First-principles data

| compound | symmetry | system | functional | remark | CBM depth below vacuum [eV] | observed |
|---|---|---|---|---|---|---|
| (112̄0)-oriented ZrSiC₂ surface | #156 | 8.2 Å film | rev-vdW-DF2 | doubtful: the cells may differ in a second way, such as a distortion that only some of them made, so their differences needn't come from the stated change | 3.38 | - |
| (311)-oriented cubic CaF₂ surface | - | 9.7 Å film | DFT-LDA | - | 1.75 | - |
| SnSiGe2 | P3m1 | (11-20) surface, 8.2 Å film, hydrogen-capped | GGA-PBEsol | - | 3.40 | - |
| (112̄0)-oriented GaBN₂ surface | #156 | 7.2 Å film | r²SCAN+rVV10 | - | 3.07 | - |
| (010)-oriented Ge₂BiSbTe₅ surface | #8 | 12.3 Å film | HSE06 hybrid DFT | doubtful: the step to a band edge, which was taken from another method's bands, may not hold here | 3.94 | - |
| Pb4TeSSe2 | P4mm | (110) surface, 6.1 Å film | HSE06 hybrid DFT | - | 3.01 | - |
| TiSiC2 | P63mc | (11-20) surface, 6.5 Å film | GGA-PBE | - | 3.57 | - |
| (101̄0)-oriented GaAl₅N₆ surface | #157 | 4.7 Å film | PBE+D3 | - | 3.47 | - |
| (110)-oriented ReHfS₂Te₂ surface | #44 | 10.5 Å film | WC | - | 4.38 | - |
| thortveitite-type In2Ge2O7 | C2/m | (110) surface, 5.3 Å film | optB88-vdW | - | 6.25 | - |
| NbOI₂ | #5 | 2D sheet, 2 layers | PBE+D3(BJ) | - | 4.45 | - |
| wurtzite AlN | P63mc | (11-20) surface, 9.3 Å film | GGA-PBE | - | 2.80 | AlN (wurtzite, P63mc): electron affinity 1.9 eV (298 K) |